At the HSE06 ΔSCF on r²SCAN+rVV10 geometries level, a surface Y atom (bonded to 5 O, and to Cl of the adsorbate; 1.3 Å below the adsorbate-free surface's top heavy atom; one of 2 alike) beside intact adsorbed MoO2Cl2 on adsorbate-free Y2O3(111) in the bixbyite structure (coverage 0.52 × 10¹⁴ cm⁻²) (remark: its lab check passed, but had no case like this; partly dissociated, with a bond stretched by over 18%; at best metastable, as a reacted form is lower; less sure for a transition metal in a compound) shows an EB(Y 3d5/2) − EB(substrate Y 3d5/2) of 0.30 eV.